First-principles data

Crystal & Space group & System & observed & Functional & Remark & Result \\
\hline
MnS2O6F2 & P-3 & neutral S vacancy, 33-atom cell & - & rVV10 & doubtful & net spin moment of the cell 9 μB \\
LaSc$_5$Zn$_4$ & P4/mmm & (101) facet, 6.5 Å thick film & - & HSE06 & - & work function 3.42 eV \\
Li$_4$OBr$_2$ & I4/mmm & Mg$_\text{Li}$ (10-fold site), 1/36 substitution & - & PBEsol & doubtful: the moment doesn't fit the electron count, so bands are partly filled on this k-mesh & net spin moment of the cell 0.750 μB; largest spin moment on one atom 0.051 μB \\
V3Cr4 & R3m & Ta substituting for V (site 1 of 3), 1 in 12 & - & r2SCAN+rVV10 & - & density of states within about 0.4 eV of the Fermi level 0.807 states/eV per atom \\
In$_3$Sn & P4/mmm & Pb$_\text{Sn}$, 1/8 substitution & - & r2SCAN & - & density of states within about 0.4 eV of the Fermi level 0.469 states/eV per atom \\
CsRbNbVN$_4$ & F$\bar{4}$3m & - & - & HSE06 & doubtful: the cell and its end members may not have kept one structure & energy of mixing from CsRbV2N4 and CsRbNb2N4 in the F-43m structure 4.323 meV/atom \\
Sn$_3$Ge$_2$S$_2$Se$_8$ & P$\bar{3}$m1 & P$_\text{S}$, 1/6 substitution & - & rVV10 & - & density of states within about 0.4 eV of the Fermi level 0.399 states/eV per atom \\
MgZnO$_2$ & Pmm2 & - & Mg0.5Zn0.5O (alloy): band gap = 4.5 eV (film) & r2SCAN+D4 & - & calculated widest gap near the Fermi level 2.250 eV; calculated gap between filled and empty levels 2.250 eV \\
Sc3InN4 & Pmmn & (100) surface, 8.0 Å film & - & HSE06 & - & electron affinity 3.55 eV \\
Au$_2$CuAgIn$_4$Te$_8$ & Amm2 & - & - & PET-OMAD-S+D3(BJ) (machine-learned potential) & - & volume 30.9 Å³/atom \\
Hf2Zr2Al3 & Cmmm & neutral Hf vacancy, 28-atom cell, from the pure elements & - & r2SCAN+SOC & doubtful: it includes the strain energy of another functional's geometry & formation energy 2.54 eV \\
beta-MoGe2 & I4/mmm & - & - & r2SCAN & - & formation energy -0.10 eV/atom \\
TaB$_2$ & P$\bar{3}$m1 & - & - & PBEsol & - & density of states within about 0.4 eV of the Fermi level 0.331 states/eV per atom \\
Sc$_2$Rh$_5$GaB$_2$ & P4/mbm & neutral Ga$_\text{Rh}$ (14-fold site), 40-atom supercell, elemental reference states & - & PBEsol & - & formation energy 2.07 eV \\
ZrTaCSn & P-3m1 & - & - & r2SCAN+D3(BJ) & - & density of states within about 0.2 eV of the Fermi level 0.367 states/eV per atom \\
wurtz-stannite Cu$_2$CdSiS$_4$ & - & - & band gap = 2.45 eV (wurtz-stannite, 300 K, indirect) & N12-SX & - & calculated widest gap near the Fermi level 2.408 eV; calculated gap between filled and empty levels 2.408 eV \\
MgTiAu$_4$ & Cmmm & - & - & WC & - & calculated band gap 0.00 eV \\
tausonite (SrTiO$_3$) & - & Co$_\text{Ti}$, 1/8 substitution & - & TASK & - & net spin moment of the cell 5 μB; largest spin moment on one atom 3.364 μB \\
VWGe$_4$ & P4/mmm & - & - & r2SCAN+rVV10 & doubtful: it includes the strain energy of another functional's geometry & formation energy -0.03 eV/atom \\
MgCN$_2$ & P6$_3$/mmc & (11$\bar{2}$0) facet, 8.1 Å thick film & - & HSE06 & - & mean distance to the nearest neighbour 1.442 Å; distance between the film's outermost nuclei 6.633 Å; shortest distance between two atoms 1.214 Å \\
TaNb6MoC4 & P3m1 & neutral N interstitial, 48-atom cell & - & r2SCAN & - & density of states within about 0.4 eV of the Fermi level 0.366 states/eV per atom \\
HfSnS$_3$Se & P$\bar{1}$ & N$_\text{S}$ (site 1 of 3), 1/12 substitution & - & MACE-MPA-0+D3(BJ) (machine-learned potential) & - & substitution energy 2.54 eV \\
Zr$_2$Pd$_9$Al & P4/mmm & Ta$_\text{Zr}$, 1/4 substitution & - & HSE06 & - & density of states within about 0.4 eV of the Fermi level 0.095 states/eV per atom \\
Zr3Cr2N5 & C2/m & neutral Zr vacancy (site 2 of 2), 30-atom cell, from the pure elements & - & SOGGA & doubtful: it includes the strain energy of another functional's geometry & formation energy 3.58 eV \\
LaPtAs & P6$_3$/mmc & - & - & r2SCAN & - & density of states within about 0.4 eV of the Fermi level 0.309 states/eV per atom \\
Cu$_3$Sn & I4/mmm & neutral V$_\text{Sn}$, 32-atom host supercell & - & r2SCAN & - & mean outward shift of the defect site's first shell of neighbours -0.104 Å; largest shift of a host atom 0.151 Å \\
SrSbO2Cl & P21/m & (010) surface, 12.5 Å film & - & HSE06 & - & calculated band gap 4.30 eV \\
NbVO$_5$ & Pnma & Ge$_\text{O}$ (site 3 of 4), 1/20 substitution & - & HSEsol & - & calculated widest gap near the Fermi level 1.436 eV; calculated gap between filled and empty levels 1.257 eV; net spin moment of the cell 2 μB \\
FrKCl$_2$ & R$\bar{3}$m & (11$\bar{2}$0) facet, 9.3 Å thick film & - & HSE06 & - & mean distance to the nearest neighbour 3.168 Å; distance between the film's outermost nuclei 7.447 Å; shortest distance between two atoms 3.032 Å \\
NbO$_2$I & Pnma & freestanding sheet, 2-layer-thick film & - & r2SCAN+D3(BJ) & - & ionization energy 5.91 eV \\
Pd3Ag4 & Immm & (100) surface, 4.2 Å film & - & r2SCAN & - & surface energy 1.40 J/m2 \\
Cr$_5$Fe$_3$ & Cmmm & (010) facet, 3.9 Å thick film & - & r2SCAN+rVV10 & doubtful: the cells may be in different spin or electronic states, so their differences needn't come from the stated change & work function 4.83 eV \\